Cl-Si(111) surface with each top Si atom singly terminated, etch step (*Si)3SiCl + NH3(g) → (*Si)3Si(NH2) + HCl(g) (NH3 replacing Cl), 1.15 nm² cell; r2SCAN+rVV10; outward surface dipole change per cell from before to after the step, with any gas-phase product removed 0.15 e Å
ZrSi [Cmcm, orthorhombic], C_i–V_Zr pair; LAK + defect scattering theory (remark: not checked against measurements); orientationally averaged specific residual resistivity (dilute limit) 85.5 μΩ cm per at.%